Calculated properties

[PBEsol] GdRbTe4 (space group P4/nbm, #125), Sr(Gd) center, 1 in every 4 substituted: energy of substitution = 0.5 eV
[LDA+SOC] SrMnPdAs2 (space group I-4m2), (100) surface, 4.2 Å film: conduction band minimum below the vacuum level = 4.6 eV
[PET-MAD-S 1.6 (machine-learned potential)] Sc4PSe2S (space group P2/m, #10), V(Sc)^0 center (next to 2 P, 1 S and 3 Se), relative to the pure elements, supercell of 32 atoms: energy of formation = 2.0 eV
[r²SCAN] (100)-oriented Mn3Si surface (space group Pmmn, #59), 8.2 Å thick: electronic density of states near the Fermi level (within about 0.2 eV) = 0.805 states/eV per atom, degree of spin polarisation around EF = -15.97 %, maximum spin magnetic moment on a single atom = 3.133 Bohr magnetons